At the HSE06@PBE level, PbSb2O6-type CaSb2O6 (P-31m) shows a computed E$_g$ (direct) of 4.680 eV.

According to PBE+SOC, Zn3CTe (Pmmm) has a near-Fermi-level density of states (DOS, window half-width ≈ 0.2 eV) of 0.194 states/eV per atom.

According to PET-MAD-S 1.6 (machine-learned potential), ordered W$_{0.25}$Mo$_{0.75}$ (Pmma, no. 51) (uniaxial [001] strain of +1.2%) has an average volume per atom of 15.9 A^3/atom.

According to LDA, Pb$_6$S$_3$SeTe$_2$ (C2/m, no. 12) (under biaxial strain of +1% in the (100) plane, other dimensions fixed) has an E$_{strain}$ of 2.342 meV per atom and an average in-plane normal stress (+ tensile, − compressive) of 1.328 GPa.

At the TPSS level, MoP (molybdenum monophosphide) (P6$_3$/mmc, no. 194) (from an initial WZ structure) shows a near-Fermi-level density of states (DOS, window half-width ≈ 0.2 eV) of 0.961 states/eV per atom and a mean Fermi velocity ⟨v$_F$⟩ of 3.915 10⁵ m/s.

At the WC level, CdMnSSe (Cm, no. 8) (+3.6% shear, axes [010] and [001]) shows a magnetization M of 0.00 μB/atom.

According to PBEsol, BaSrPb2O6 (P4/mmm) has an E$_{form}$ of -1.74 eV atom⁻¹.

According to WC, HfAu$_3$ (R$\bar{3}$m, no. 166) has a computed bandgap of 0.00 eV.

According to PET-OMat-S+D3(BJ) (machine-learned potential), LiNbO3-type ZnGeO3 (R3c) (+2% biaxial strain in the (10-10) plane, other dimensions held) has an E$_{strain}$ of 9.884 meV per atom and an average in-plane normal stress (+ tensile, − compressive) of 7.772 GPa.

At the SevenNet-0 (machine-learned potential) level, Cu$_2$PbSnTe$_4$ (I$\bar{4}$, no. 82) (under biaxial strain of +2.4% in the (100) plane) shows an E$_{strain}$ of 2.928 meV per atom and an average in-plane normal stress (+ tensile, − compressive) of 0.576 GPa.

At the optB88-vdW level, V2O5 (I4/mmm) (at 5 GPa) shows a near-Fermi-level density of states (DOS, window half-width ≈ 0.2 eV) of 0.297 states/eV per atom.

According to vdW-DF-C09, InSb$_3$Te$_6$ (R3m, no. 160) has an E$_{form}$ of -0.17 eV atom⁻¹.